We ran HSE06 on F on O's site next to Zr on Y's site in cubic Y2O3 (space group Ia-3) (charge -1, spin 1/2, on the Y site with 6 O at a mean 2.28 Å, about C1 symmetry, nucleus: Zr with 5 O at 2.07 to 2.44 Å, part of the defect, 3.94 Å from the atom with the most spin) (remark: not checked against measurements) and found that its quadrupolar coupling constant of ⁹¹Zr is -75.3 MHz and its η is 0.41. We ran HSE06 on C incorporated on the O sublattice next to Y incorporated on the Zr sublattice (C_O–Y_Zr) in m-zirconium dioxide (charge +2, spin 1/2, on the O site with 3 Zr at a mean 2.09 Å, about C1 symmetry, nucleus: Zr with 6 O at 2.04 to 2.32 Å and 1 C at 2.54 Å, 2.54 Å from the atom with the most spin) (remark: the sign means little, as η is near 1) and found that its quadrupolar coupling constant of ⁹¹Zr is 40.5 MHz and its η is 0.97. We ran r²SCAN on HSE06 geometries on Al incorporated on the Zr sublattice next to Ti incorporated on the Hf sublattice (Al_Zr–Ti_Hf) in HZO (space group Pc) (polar orthorhombic phase, Hf and Zr in alternate (001) planes, charge 0, spin 1/2, about C1 symmetry, nucleus: Zr with 7 O at 2.03 to 2.46 Å, 2.46 Å from the atom with the most spin) (remark: a lower, rearranged state exists) and found that its quadrupolar coupling constant of ⁹¹Zr is -34.5 MHz and its Voronoi atomic spin population ρ is -0.008 electrons. When an interstitial H atom next to an interstitial H atom (H_i–H_i) in zircon (ZrSiO4) (charge -1, spin 1/2, about C1 symmetry, nucleus: Zr with 8 O at 2.15 to 2.30 Å and 2 H at 2.29 to 2.46 Å, 3.63 Å from the atom with the most spin) is calculated with HSE06 (remark: not checked against measurements; this charge is never the stable one), the quadrupolar coupling constant of ⁹¹Zr is 24.4 MHz and the η is 0.36.